Calculated properties

Task: estimate the r²SCAN+rVV10 result for a neutral N vacancy (next to 4 Nb and 2 Ti) in Ti2NbCN2 (I4mm) (54-atom cell).
Answer: electronic density of states near the Fermi level (within about 0.4 eV) 0.346 states/eV per atom

In experiments on TaSiGe (phase not stated), the band gap is 0 eV (metallic, no gap).
Q: What does HSEsol give for TaSiGe (P3_112, #151)?
A: The calculated bandgap is 0.00 eV.

Task: estimate the DFT (r2SCAN) result for a neutral vacancy on the Co sublattice in Mg2RuCoSb2 (C2/c, #15) (24-atom host supercell, chemical potentials taken from the elemental phases) (remark: doubtful: it includes the strain energy of another functional's geometry).
Answer: E_f 0.07 eV

Task: estimate the DFT (PBEsol) result for a thin (10-10)-oriented layer of La3Pd6Zn2Al (≈10-Å-thick layer with the outermost La substituted by Ce, indices in the ordered crystal's lattice basis) (remark: doubtful: the cells may differ in a second way, such as a distortion that only some of them made, so their differences needn't come from the stated change).
Answer: nearest-neighbor distance averaged over all atoms 2.593 Å, geometric thickness (center to center of the outermost atoms) 7.768 Å and separation between a replacement atom and the closest atom in the rest of the thin film 2.830 Å